{"formula": "RuSi", "sg": "Pm-3m", "case": "Mo migration by the vacancy mechanism, on Si's site, paired with a vacancy of Si", "xc": "PBEsol on r2SCAN geometries", "remark": "the same calculation in r2SCAN missed its lab check; an upper bound", "diffusion activation energy at constant vacancy concentration [eV]": 3.03}
{"formula": "dissociation of adsorbed BH3 into BH2* and H* on Ru(0001) bearing 1.3 hexafluoroacetylacetonate per nm²", "case": "1.59 nm² cell, hfac: hexafluoroacetylacetonate", "xc": "optB88-vdW//rev-vdW-DF2", "remark": "not checked against measurements", "reaction energy relative to isolated adsorbed species, without coadsorbate interactions [eV]": 0.13}